sapphire (Al$_{2}$O$_{3}$), interstitial Rh atom, charge +2, spin 1/2, about Ci symmetry, nucleus: Al with 6 O at 1.80 to 2.10 Å, 2.86 Å from the atom with the most spin, mean of 2 alike
functional: HSE06
remark: the isotropic part lacks core polarization
²⁷Al isotropic hyperfine coupling constant: -2.93 MHz
axial part b of the aluminum-27 hyperfine interaction (A∥ = A$_{iso}$ + 2b): 0.67 MHz

AlN, Cr substituting for Al, charge -1, spin 2, about C3v symmetry, nucleus: Al with 4 N at 1.86 to 1.91 Å, 3.08 Å from the atom with the most spin, mean of 3 alike
functional: HSE06
remark: the isotropic part lacks core polarization
²⁷Al isotropic hyperfine coupling constant: 4.35 MHz
axial part b of the aluminum-27 hyperfine interaction (A∥ = A$_{iso}$ + 2b): 0.58 MHz

HfZrO4 (Pc), Al on Zr's site next to interstitial H, polar orthorhombic phase, Hf and Zr in alternate (001) planes, charge -1, spin 1/2, about C1 symmetry, nucleus: Al with 6 O at 1.88 to 2.04 Å, part of the defect, 3.91 Å from the atom with the most spin
functional: HSE06
remark: this charge is never the stable one; the isotropic part lacks core polarization
²⁷Al isotropic hyperfine coupling constant: 1.11 MHz
axial part b of the aluminum-27 hyperfine interaction (A∥ = A$_{iso}$ + 2b): 0.31 MHz

MgO (Fm-3m), Al on Mg's site next to interstitial H, charge +1, spin 1/2, about Cs symmetry, nucleus: Al with 6 O at 1.89 to 1.99 Å, part of the defect, 3.5 Å from the atom with the most spin
functional: DD-PBE0 on HSE06 geometries
remark: this charge is never the stable one; the isotropic part lacks core polarization
²⁷Al isotropic hyperfine coupling constant: 7.74 MHz
axial part b of the aluminum-27 hyperfine interaction (A∥ = A$_{iso}$ + 2b): 1.01 MHz

monoclinic HfO2 (P21/c), Al on Hf's site next to interstitial Cu, charge -1, spin 1/2, about C1 symmetry, nucleus: Al with 5 O at 1.84 to 2.00 Å and 1 Cu at 2.53 Å, part of the defect, 2.53 Å from the atom with the most spin
functional: DD-PBE0 on HSE06 geometries
remark: this charge is never the stable one; the isotropic part lacks core polarization
²⁷Al isotropic hyperfine coupling constant: -1.23 MHz
axial part b of the aluminum-27 hyperfine interaction (A∥ = A$_{iso}$ + 2b): 0.23 MHz

C (Fd-3m), Al on C's site next to a vacancy of C, charge -2, spin 1/2, about C2h symmetry, nucleus: Al with 6 C at 2.00 to 2.02 Å, part of the defect, 2.02 Å from the atom with the most spin
functional: HSE06
remark: the isotropic part lacks core polarization
²⁷Al isotropic hyperfine coupling constant: -75.1 MHz
axial part b of the aluminum-27 hyperfine interaction (A∥ = A$_{iso}$ + 2b): 1.83 MHz

monoclinic ZrO$_{2}$ (P2$_{1}$/c, monoclinic), Al–C defect pair (Al$_{Zr}$–C$_{O}$), charge 0, spin 1/2, on the O site with 3 Zr at a mean 2.09 Å, about C1 symmetry, nucleus: Al with 3 O at 1.78 to 1.89 Å and 1 C at 1.95 Å, part of the defect, 1.95 Å from the atom with the most spin
functional: DD-PBE0 on HSE06 geometries
remark: this charge is never the stable one; the isotropic part lacks core polarization
²⁷Al isotropic hyperfine coupling constant: -32.6 MHz
axial part b of the aluminum-27 hyperfine interaction (A∥ = A$_{iso}$ + 2b): 1.86 MHz

hafnon (HfSiO$_{4}$), Al–N defect pair (Al$_{Si}$–N$_{O}$), charge +1, spin 1/2, about C1 symmetry, nucleus: Al with 3 O at 1.69 to 1.71 Å and 1 N at 1.94 Å, part of the defect, 1.94 Å from the atom with the most spin
functional: HSE06
remark: this charge is never the stable one; the isotropic part lacks core polarization
²⁷Al isotropic hyperfine coupling constant: -19.9 MHz
axial part b of the aluminum-27 hyperfine interaction (A∥ = A$_{iso}$ + 2b): 0.57 MHz